Computed values

1. tetragonal NaGdCu2F8 [I422, #97]: r2SCAN+U (remark: the magnetic order is undecided) largest site-resolved magnetic moment 6.87 μ_B, μ_0M_s 0.39 T, energy advantage of parallel spin alignment over the best alternative arrangement -2 meV per magnetic atom
2. NaMn2O4 [Pnma]: r2SCAN largest site-resolved magnetic moment 3.16 μ_B, μ_0M_s 0.00 T, energy advantage of parallel spin alignment over the best alternative arrangement -20 meV per magnetic atom
3. orthorhombic MnPt4 [Cmmm, #65]: r2SCAN largest site-resolved magnetic moment 4.09 μ_B, μ_0M_s 0.77 T, abs(P(EF)) 23 %, energy advantage of parallel spin alignment over the best alternative arrangement 11 meV per magnetic atom
4. Mg2MnWO6 [R3]: HSE06 largest site-resolved magnetic moment 4.11 μ_B, μ_0M_s 0.00 T, energy advantage of parallel spin alignment over the best alternative arrangement -6 meV per magnetic atom